[mBEEF] V4Pd in Fmmm (remark: doubtful: it includes the strain energy of another functional's geometry): ΔEf = -0.12 eV atom⁻¹
[r2SCAN+D3(BJ)] LaLuCl2Br4 in C2: ΔEf = -2.45 eV atom⁻¹
[r2SCAN+D3(BJ)] spinel magnesium indium selenide: ΔEf = -0.92 eV atom⁻¹
[HSE06] WPt4SSe9 in P3m1 (remark: doubtful: it includes the strain energy of another functional's geometry): ΔEf = -0.41 eV atom⁻¹
[MS-PBEl] Rb2AuBr7 in I4/mmm (remark: doubtful: it includes the strain energy of another functional's geometry): ΔEf = -0.86 eV atom⁻¹
[SevenNet-0 (machine-learned potential)] VCrRh10 in Imm2: ΔEf = -0.15 eV atom⁻¹
[LDA] La2Mo2C3 in C2/m (remark: doubtful: it includes the strain energy of another functional's geometry): ΔEf = -0.17 eV atom⁻¹
[MS1] Mn3STe2 in P3m1 (remark: doubtful: it includes the strain energy of another functional's geometry): ΔEf = -0.47 eV atom⁻¹